First-principles data

rev-vdW-DF2 gives CHCHO/Rh(100) a shortest C-Rh distance (adsorbate C, surface Rh) of 2.00 Å, a shortest O-Rh distance (adsorbate O, surface Rh) of 2.09 Å, an adsorbate C–H bond length of 1.10 Å, a C–C bond length in the adsorbate of 1.41 Å and an adsorbate C–O bond length of 1.34 Å. rev-vdW-DF2//r2SCAN+rVV10 gives the reaction N(surface) + 3 HBr(g) → 3 Br(surface) + NH3(g) on GaN(101̄0), initially unterminated, after 2.0 N/nm² were exchanged for 3 Br each (0.99 nm² cell) (remark: not checked against measurements) a ΔE_r averaged over coverage from 0 to this value of -4.12 eV and a coverage-averaged reaction energy, 1.0 nm⁻² → this coverage of -3.97 eV. HSE06+D3(BJ) predicts that an O vacancy with added H near the interface of amorphous Al2O3 on SnO(001) (2.7 Å into the SnO from interface 1) (remark: one site in one model; the passivant doesn't stay bonded at the defect; this method missed its lab check) has an isotropic Sn-119 hyperfine coupling constant of the atom with the largest spin density, charge state +2 of 182.5 MHz. r2SCAN meta-GGA gives a Ba substitutional on Hf complexed with an O vacancy in baddeleyite-type HfO₂ (charge -2, on the O site with 3 Hf at 2.04 to 2.14 Å) (remark: such values missed their lab check) an initial-state O 1s core-level binding energy shift relative to the pristine crystal for an atom 5.0 Å from the defect center of -0.66 eV. HSE06-D3(BJ)//r2SCAN+rVV10 gives a neutral Pb atom on Si's site in clean silicon (001) 2×1 surface under an equibiaxial in-plane strain of −3.0% (2.22 nm² cell) (remark: r2SCAN+rVV10 missed its lab check) a segregation energy from the ninth to the top atomic layer, negative if favourable of -1.87 eV, an energy of the atom in the second layer relative to the ninth layer of -0.44 eV, a segregation energy from the ninth to the third atomic layer (between the dimer rows), negative if favourable of -0.32 eV, a segregation energy from the ninth to the third atomic layer (under a dimer row), negative if favourable of -0.17 eV, an E_seg(9→4), inter-row site, negative = favourable of -0.31 eV and a segregation energy from the ninth to the fourth atomic layer (under a dimer row), negative if favourable of 0.12 eV. rev-vdW-DF2 predicts that WF₆ adsorbate on a clean ZrN(100) substrate (coverage 0.73 per nm², intact) has a shortest adsorbate–surface W–N distance of 2.13 Å. r2SCAN meta-GGA gives an H on metal at an O vacancy holding two H (charge +2) in amorphous In₂O₃ (remark: such values missed their lab check, which had only other elements; a learned potential made the glass) a magnitude of the ²H NQCC C_Q, 7-site average of 0.042 MHz, a ²H quadrupole coupling e²qQ/h (C_Q), smallest magnitude among 7 sites of 0.030 MHz, a maximum magnitude of the ²H quadrupolar coupling constant C_Q over 7 sites of 0.052 MHz and a standard deviation (1σ) of the magnitude of the ²H quadrupolar coupling constant C_Q over 7 sites of 0.009 MHz. RPBE-D3(0) on r2SCAN+rVV10 geometries gives single N atom on free-standing 1L h-BN with a single B vacancy rimmed by 3 substitutional O atoms (where it lands) a total m_spin of 3 μB. DFT (PBEsol) predicts that the 8-formula-unit SrHfO₃ perovskite supercell with 1 Na substituted for Sr and 1 F for O (lowest arrangement found, stress-free, space group Pm, pseudocubic axes a ≤ b ≤ c) (remark: the same calculation in r2SCAN+rVV10 missed its lab check) has a frequency of the a-polarised soft phonon of 186 cm⁻¹, a frequency of the b-polarised soft phonon of 223 cm⁻¹, a c-axis soft-mode frequency of 127 cm⁻¹, a fractional soft-mode contribution to ε_ion along a of 0.12, a soft-mode dielectric strength normalised to the sum over all polar phonons (E ∥ b) of 0.09 and a soft-mode share of the c-axis lattice permittivity of 0.21. r2SCAN meta-GGA predicts that a Ga atom (neighbours O at 1.89, 1.91, 1.93 and 2.05 Å; nearest metal Ga at 2.86 Å; 1.9 Å from the defect) with the most spin in its sphere at an O vacancy with one H 2.0 Å away (charge 0; as H on metal; the missing O was bonded to 3 In and 1 Zn; the metals nearest to the vacant site are In at 1.9 Å, Ga at 1.9 Å, In at 2.5 Å, In at 3.0 Å and Zn at 3.0 Å) in a-InGaZnO (In:Ga:Zn = 4:1:1) (remark: not checked against measurements; a learned potential made the glass; the structure isn't a minimum in HSE06; it may ionize in a larger cell; this method's Ga and In couplings were 30 to 70% too small in two measured radicals; the isotropic part lacks core polarization; this form is never the stable one in HSE06) has a ⁶⁹Ga isotropic hyperfine coupling constant of 1143 MHz, a ⁶⁹Ga hyperfine tensor principal component with the smallest absolute value of 1091 MHz, a principal ⁶⁹Ga HFCC (middle in magnitude) of 1091 MHz and a principal ⁶⁹Ga HFCC (largest in magnitude) of 1247 MHz. PBEsol ΔSCF on r2SCAN+rVV10 geometries predicts that a surface Ta atom (bonded to 5 N and H, and to C of the adsorbate; 0.6 Å below the adsorbate-free surface's top heavy atom) beside intact adsorbed AlMe2(OiPr) on bare cubic TaN(100), distorted (coverage 0.65 per nm²) (remark: its lab check passed, but had no case like this; the thin slab distorts; the surface is metastable, as it has a lower form; the slab is probably too thin, so it may be 0.4 eV off; its calibration, in a metal, may not carry over) has a Ta 4f7/2 binding energy (referenced to the Fermi level, calibrated to one measured line) of 23.71 eV. RPBE on rescaled r2SCAN geometries predicts that interstitial O in ZrB2 [P6/mmm] (another low site, O next to 1 B, 1.29 Å from the nearest ideal B site) (remark: not checked against measurements) has a ZPE-uncorrected site energy measured from the r2SCAN-preferred oxygen site (2-fold coordinated by boron) of 0.13 eV. binary-encounter-Bethe (BEB) theory on G0W0 levels//ωB97X-D3(BJ) predicts that gaseous S(O)H2 (name: dihydridooxosulfur) (remark: this method missed its lab check) has a peak total electron-impact ionisation cross-section of 5.83 Å². dielectric-dependent r2SCAN hybrid on r2SCAN geometries predicts that Lomer edge dislocation with an Hf interstitial in Si [#227] (Burgers vector 1/2⟨110⟩, line along ⟨110⟩, glide plane (001), core structure: 5/7 ring, one defect per 15.4 Å of line) (remark: the same calculation in r2SCAN missed its lab check; may be much too strong, as the cell's other dislocations add to the shear; the crystal between the cell's cores is strongly sheared) has a segregation energy from the bulk (charge state +1) to the dislocation core (charge state 0), Fermi level at mid-gap, sign chosen so that positive means attraction of 1.67 eV. TASK on r2SCAN+rVV10 geometries gives WS₂ (2H polytype, P63/mmc) containing 7.7×10²⁰ Os atoms per cm³ on 4.17% of its W lattice sites (bulk layered crystal, periodic array of neutral dopants, at the undoped r2SCAN+rVV10 lattice, site symmetry mm2, no spin-orbit coupling) (remark: not checked against measurements) an energy of the lowest VBM-derived level in the doped crystal relative to the undoped VBM of -0.119 eV, a spectral weight w of the lowest-lying state split from the VB edge of 79 %, an energy shift upon doping of the second-lowest component of the split valence band maximum of 0.245 eV and a share of the valence-band-edge spectral weight in the second-lowest split level of 17 %. r2SCAN+rVV10 predicts that a free-standing (011) film of 8 cation layers cut from non-polar orthorhombic (Pbcn) ZrO2 (indexed on a 5.0 × 5.6 × 5.2 Å cell, with 3 H2O taken up on each face per 38 Å² cell) (remark: not checked against measurements; the Pbcn crystal isn't quite a minimum; the bare film is only metastable; sensitive to the arrangement of H) has a change in ionization potential relative to the bare film (from the bulk VBM, averaged over both surfaces) of 0.24 eV.